{"formula": "solid Cu2(C10H21N2O)2 (C10H21N2O has SMILES CC(C)N=C([N-]C(C)C)OC(C)C)", "case": "molecular crystal, space group P21/c, 4 formula units per primitive cell, an ordered model of a disordered crystal", "xc": "rev-vdW-DF2", "density ρ [g/cm^3]": 1.347, "cell edge length parallel to the unique axis [Å]": 10.314}
{"formula": "isolated neutral Br–Ta atom pair", "case": "lowest state found, E(AB) − E(A) − E(B)", "xc": "scalar-relativistic MP2", "remark": "not checked against measurements; lacks spin-orbit coupling, which matters here", "E_int at R = 1.1 Å [eV]": 130.2, "E_int at R = 1.2 Å [eV]": 84.98, "E_int at R = 1.3 Å [eV]": 54.39, "E_int at R = 1.4 Å [eV]": 34.15, "E_int at R = 1.5 Å [eV]": 20.79, "E_int at R = 1.6 Å [eV]": 11.95}
{"formula": "single Rh adatom at a type-A step edge (square microfacet) of Ru(0001)", "xc": "transition-state theory on r²SCAN+rVV10 with PBEsol's prefactor", "remark": "this method missed its lab check on barriers; the slab's magnetism may be an artefact; the prefactor is assumed, and may be tenfold off", "rate constant k(25 °C) per path for descent of the step by the exchange mechanism [s⁻¹]": 43, "rate constant k(100 °C) per path for descent of the step by the exchange mechanism [s⁻¹]": 6700, "rate constant k(250 °C) per path for descent of the step by the exchange mechanism [s⁻¹]": 2.1e+06, "rate constant k(400 °C) per path for descent of the step by the exchange mechanism [s⁻¹]": 5.1e+07}
{"formula": "gas-phase reaction CuCl(NH3) → CuCl + NH3", "xc": "ωB97M(2)//PBE0-D3(BJ)", "remark": "this method missed its lab check", "bond-breaking enthalpy at 298 K [kJ/mol]": 191.6}
{"formula": "RhNb", "sg": "Pmma", "case": "r2SCAN-relaxed structure, b < c < a", "xc": "LAK", "ballistic conductance per unit area across the (001) plane [×10¹⁵ S/m²]": 0.892, "ballistic conductance per unit area across the (100) plane [×10¹⁵ S/m²]": 0.678, "ballistic conductance per unit area across the (010) plane [×10¹⁵ S/m²]": 0.962, "ballistic conductance per unit area across the (110) plane [×10¹⁵ S/m²]": 0.969, "ballistic conductance per unit area across the (101) plane [×10¹⁵ S/m²]": 0.881, "ballistic conductance per unit area across the (011) plane [×10¹⁵ S/m²]": 1.02}
{"formula": "gas-phase reaction WF6 + cyclo[NHSiH2NHSiH2] → W(NHSiH2NHSiH2F)F5", "case": "second reactant: a molecular model of a silazane ring of two Si; surface modeled: silicon nitride", "xc": "transition-state theory with Eckart tunneling on r²SCAN-D4//ωB97X-D3(BJ)", "remark": "not checked against measurements; a structure keeps a stray imaginary mode; overstated, as the saddle lies below the reactants", "log10(k_∞/cm³ molecule⁻¹ s⁻¹) at 100 °C": -15.5, "log10(k_∞/cm³ molecule⁻¹ s⁻¹) at 200 °C": -15.4, "log10(k_∞/cm³ molecule⁻¹ s⁻¹) at 300 °C": -15.4, "log10(k_∞/cm³ molecule⁻¹ s⁻¹) at 400 °C": -15.4}
{"formula": "aminated monoclinic HfO2(001), with 3.8 bridging NH2 and 3.8 bridging OH per nm², after adsorbing 5.7 HCl per nm²", "case": "1.05 nm² cell", "xc": "r²SCAN+rVV10", "remark": "a rebuilt layer, which a real surface needn't reach; the starting surface has a lower form", "mean net atomic charge (Bader) of added Cl with 2 Hf neighbours [e]": -0.70, "mean Cl-Hf bond distance for added Cl coordinated to 2 Hf [Å]": 2.636}
{"formula": "separation of gas-phase Ca(OH) into neutral Ca and OH fragments", "xc": "CCSD(T)//ωB97X-D3(BJ)", "remark": "not checked against measurements", "bond strength (BDE, 0 K) [eV]": 4.06}